| Compound | Symmetry | Case | Method | Remark | Result |
|---|---|---|---|---|---|
| low quartz (SiO2) | - | nearest-neighbor S_O–Li_i pair, spin-polarized, total moment 0 μB at charge state +1 and 1 μB at charge state 0 | HISS | one charge is never the lowest (negative U); the pair isn't bound at some charges; such values missed their lab check | vertical photoionization energy for electron emission from charge state 0 6.32 eV; E_em for hole capture at q = 0 (vertical, if radiative) 2.65 eV |
| monoclinic HfO2 | P21/c | nearest-neighbor In_Hf–Nb_Hf pair, spin-polarized, total moment 1 μB at charge state +1 and 0 μB at charge state 0 | HISS | the host also self-traps holes; such values missed their lab check | E_abs for hole photoemission to the valence band from q = +1 (vertical) 2.37 eV |
| 4H-SiC | - | nearest-neighbor B_C–H_i pair, C(k) site, total magnetization 1 μ_B (q = -1) and 0 μ_B (q = -2) | r2SCAN | one charge is never the lowest (negative U); the pair isn't bound at some charges; such energies were too low in their lab check | vertical photoionization energy for electron emission from charge state -2 1.58 eV; E_em for hole capture at q = -2 (vertical, if radiative) 1.03 eV |
| β-Ga2O3 | C2/m | nearest-neighbor Ca_Ga–Vac_O pair, CN(Ga site) = 4 O at 1.84 Å on average, CN(O site) = 3 Ga at 1.91 Å on average, total moment 2 μ_B in the +3 charge state and 1 μ_B in the +2 charge state | r2SCAN | one charge would lose its carrier to a band; the host also self-traps holes; such energies were too low in their lab check | E_abs for hole photoemission to the valence band from q = +3 (vertical) 0.41 eV |
| ordered Hf0.5Zr0.5O2 | Pc | Rh_Hf defect, μ_tot(q = -4) = 1 μB, μ_tot(q = -5) = 0 μB, q = -5 in a metastable atomic configuration | r2SCAN | it has rearranged away from the named sites; one charge is never the lowest (negative U); such energies were too low in their lab check | vertical photoionization energy for electron emission from charge state -5 1.33 eV |
| anatase TiO2 | - | Cu_Ti defect, spin-polarized, total moment 3 μB at charge state 0 and 2 μB at charge state -1 | r2SCAN | the same atoms are lower as another defect; the host also self-traps holes; such energies were too low in their lab check | E_abs for hole photoemission to the valence band from q = 0 (vertical) 1.07 eV |
| wurtzite AlN | P63mc | interstitial Al, net spin 1 μB at charge 0 and 0 μB at charge -1, in a metastable form at charge 0 | HSE06 | such energies were too low in their lab check | vertical photoionization energy for electron emission from charge state -1 1.65 eV; E_em for hole capture at q = -1 (vertical, if radiative) 3.94 eV |
| cubic Y2O3 | Ia-3 | Ti on Y's site, on the Y site with 6 O neighbours at a mean 2.28 Å, net spin 1 μB at charge 0 and 2 μB at charge -1 | DD-r2SCAN | such values missed their lab check | vertical photoionization energy for electron emission from charge state -1 2.33 eV |
| beta-Si3N4 | P63/m | O on N's site next to interstitial O, on the N site with 3 Si neighbours at a mean 1.74 Å, net spin 1 μB at charge -2 and 0 μB at charge -3 | r2SCAN | one charge is never the lowest (negative U); such energies were too low in their lab check | vertical photoionization energy for electron emission from charge state -3 2.65 eV; E_em for hole capture at q = -3 (vertical, if radiative) 2.34 eV |
| rutile SnO2 | - | C_O defect, total magnetization 0 μB (charge +4) and 1 μB (charge +3), defect in a metastable atomic configuration at charges +4 and +3 | HSE06 | it has rearranged away from the named sites; one charge is never the lowest (negative U); the same atoms are lower as another defect; such energies were too low in their lab check | vertical photoionization energy for electron emission from charge state +3 2.32 eV; E_em for hole capture at q = +3 (vertical, if radiative) 0.54 eV |
| diamond cubic Si | Fd-3m | Au on Si's site next to Ga on Si's site, net spin 1 μB at charge -1 and 0 μB at charge -2 | HISS | such values missed their lab check | vertical photoionization energy for electron emission from charge state -2 0.27 eV; E_em for hole capture at q = -2 (vertical, if radiative) 1.15 eV |
| hafnon (HfSiO4) | - | Si_Hf defect, spin-polarized, total moment 1 μB at charge state -1 and 0 μB at charge state -2 | r2SCAN | such energies were too low in their lab check | vertical photoionization energy for electron emission from charge state -2 2.76 eV; E_em for hole capture at q = -2 (vertical, if radiative) 3.23 eV |